Simulation summary

| Crystal | Symmetry | Case | Theory | Remark | Result |
|---|---|---|---|---|---|
| Ir4Zn5 | I4/mmm | (110) surface, 11.2 Å film | HSEsol | doubtful: it includes the strain energy of another functional's geometry | surface energy 2.71 J/m² |
| Ba4Br2C2ClIN4 | P1, No. 1 | - | HSE06 | - | volume 27.4 Å³ per atom |
| Ca3SrZn8 | Cm, No. 8 | N(i)^0 defect, 36-atom host supercell, chemical potentials taken from the elemental phases | r²SCAN | - | formation energy -0.29 eV |
| NaLaTi2O6 | R3 | neutral Ti-on-La antisite, 40-atom cell | DD-r2SCANH | doubtful | theoretical widest gap near the Fermi level 2.268 eV |